Calculated properties

| compound | symmetry | system | functional | E(ε) − E(0) [meV/atom] | direction-averaged in-plane stress σip (positive for tension) [GPa] |
|---|---|---|---|---|---|
| InGaSSe | No. 8 | under biaxial strain of -0.75% in the (001) plane | r2SCAN+D3(BJ) | 0.578 | -0.592 |